DFT (r2SCAN) run on Ti4Fe3Pd intermetallic (P4/mmm, tetragonal), Mn_Fe (site 1 of 3), 1/12 substitution (remark: doubtful) finished: DOS within ~0.4 eV of EF = 0.756 states/eV per atom, spin polarisation in the vicinity of the Fermi level = -12.14 %, total spin moment per cell = 7.412 μB, highest spin moment of any atom = 3.002 μB
DFT (r2SCAN) run on HNSr (Cmcm, orthorhombic), (110) slab, 12.0 Å slab finished: CBM depth below vacuum = 1.43 eV
N12 run on Zr6GaBi2 intermetallic (P-62m, hexagonal), v_Zr^0 (12-fold site), relative to the pure elements, supercell of 27 atoms (remark: doubtful: it includes the strain energy of another functional's geometry) finished: energy of formation = 2.82 eV
DFT (r2SCAN) run on La8Pt5AuPb2 (Fmm2) finished: mass density = 10.12 g/cc, average nearest-neighbour interatomic distance = 3.025 angstrom, length of lattice vector a = 8.391 angstrom, b-axis lattice constant = 9.220 angstrom, length of lattice vector c = 22.90 angstrom, mean Au–neighbor distance (9 nearest neighbors) = 3.136 angstrom
DFT (r2SCAN) run on indium gallium antimonide InGa3Sb4 (Pm, monoclinic), Sb_In^0, relative to the pure elements, supercell of 32 atoms (remark: doubtful) finished: energy of formation = 1.64 eV
DFT (r2SCAN) run on orthorhombic CoLa2O4 (Cmce, orthorhombic) finished: mass density = 6.936 g/cc, average nearest-neighbour interatomic distance = 2.166 angstrom, length of lattice vector a = 5.408 angstrom, b-axis lattice constant = 12.66 angstrom, length of lattice vector c = 5.603 angstrom, mean Co–neighbor distance (4 nearest neighbors) = 1.957 angstrom [experimental value: a = 3.896, c = 12.66 Å (distorted K2NiF4 type, pseudo-tetragonal cell, on the paper's own axes)]
DFT-LDA run on B2 ScZn (Pm-3m), Al substituting for Zn, 1 in 16 finished: DOS within ~0.4 eV of EF = 0.870 states/eV per atom
DFT (PBEsol) run on indium gallium phosphide In3Ga2P5 (C2, monoclinic) finished: compression modulus = 72 GPa
DFT (r2SCAN) run on Hf2In4Ga intermetallic (P4/mbm, tetragonal) finished: length of lattice vector a = 10.11 angstrom, length of lattice vector c = 3.041 angstrom
mBEEF run on Al2As3In3Sb2 (Imm2, orthorhombic) finished: electron band mass = 0.05 mₑ
DFT (r2SCAN) run on CoCu intermetallic (R-3m, rhombohedral), Au_Cu (next to 3 Co and 9 Cu), 25% Au substitution finished: DOS within ~0.4 eV of EF = 0.597 states/eV per atom, spin polarisation in the vicinity of the Fermi level = -55.06 %, total spin moment per cell = 7.416 μB, highest spin moment of any atom = 1.993 μB
DFT-LDA run on potassium silver chloride K4AgCl5 (I4, tetragonal), (110) slab, 13.5 Å slab finished: IP = 4.76 eV